1. a free-standing (0001) film of 6 cation layers cut from wurtzite (P63mc) ZnO, 2×2 cell, with 1 × (OH⁻ added on the positive face and H⁺ added on the negative face) per 36 Å² cell: r²SCAN+rVV10 (remark: not checked against measurements; unsure, as the film's gap is nearly or fully closed in r2SCAN+rVV10; includes the effect of the field from its faces' net charge) surface excess energy per unit area relative to the parent crystal and gaseous H₂O at 0 K, averaged over both sides 1.187 J/m2, excess energy over bulk wurtzite (space group P63mc) and isolated H₂O at 0 K 223.1 meV per cation
2. a free-standing (011) film of 8 cation layers cut from polar orthorhombic (Pca21) Hf0.5Zr0.5O2, polar axis c, Hf and Zr in alternate planes, at -1.5% biaxial strain, bare: one-shot HSE06 on r²SCAN+rVV10 orbitals and geometries (remark: not checked against measurements; includes the effect of the field from its faces' net charge; it may have no barrier to the lower form; only metastable) surface excess energy per unit area, averaged over both sides and referenced to the equally strained crystal 1.699 J/m2, excess energy over the strain-free bulk monoclinic polymorph (P21/c) 565.9 meV per cation
3. substrate-free HfO₂ film 4 cation layers thick, cut parallel to the (001) plane of the tetragonal P42/nmc crystal, indices w.r.t. 3.6×3.6×5.2 Å cell, O swapped for 2 F on both sides, 2× per side per 25 Å²: r²SCAN on r²SCAN+rVV10 geometries (remark: not checked against measurements; the film left that phase as it relaxed, and what it became depends on the search) surface excess energy per unit area, averaged over the top and bottom surfaces and referenced to the crystal and free HF and H₂O at 0 K -1.607 J/m2, E − E_ref (ref.: bulk monoclinic P21/c with isolated HF and H₂O at 0 K) -489.9 meV per cation